Computed values

Calculations on a Sn atom (in C3H9Sn; bonded to 3 C, and to O of the surface) of the adsorbed product of the step O-H* + SnMe4 → O-SnMe3* + CH4 on ZnO(0001) (wurtzite, hydroxylated, 5.6 bridging OH/nm²) (coverage 0.92 per nm²) with r2SCAN ΔSCF on r2SCAN+rVV10 geometries (remark: its lab check passed, but had no case like this; the slab has an unscreened polarization field; the slab's own field lowers the top's lines by roughly 0.2 eV against the substrate's; its calibration, in a metal, may not carry over; the product may have lower forms) yield a Sn 3d5/2 core-level binding energy (CLBE, from the surface's pre-adsorption vacuum level, aligned to one measured peak) of 489.91 eV.
With HSE06 ΔSCF on r2SCAN+rVV10 geometries, we obtain for a Sn atom (bonded to 4 N) of intact adsorbed Sn(NMe2)4 on fluorinated monoclinic HfO2(-111), with 18.3 F per nm² (coverage 0.76 per nm²) (remark: its lab check passed, but had no case like this; the surface is metastable, as it has a lower form; its calibration, in a metal, may not carry over; a bond of the surface opens) a Sn 3d5/2 core-level binding energy (CLBE, from the surface's pre-adsorption vacuum level, aligned to one measured peak) of 494.33 eV.